DFT results

formula & symmetry & method & remark & result \\
\hline
Zn$_{8}$Ge$_{8}$WTe$_{7}$O$_{48}$ & P312 & r2SCANh & - & formation energy -1.50 eV/atom \\
ordered Mg$_{0.0625}$Hg$_{0.5}$Zn$_{0.4375}$O & R$\bar{3}$m & r2SCANh & - & crystal density 9.09 g/cm^3; formation energy ΔE$_{cp}$ relative to the most competing phases 60 meV per atom \\
pyrochlore Nd$_{2}$Ce$_{2}$O$_{7}$ & - & G0W0 with the Bethe-Salpeter equation (from r2SCAN) & estimated for the indirect exciton, with the direct one at 3.54 eV; 4f levels left out & computed optical band gap (G0W0-BSE) 3.40 eV \\
ZnRh$_{2}$W & I4/mmm & r2SCAN & - & total magnetic moment per atom 0.00 Bohr magnetons per atom \\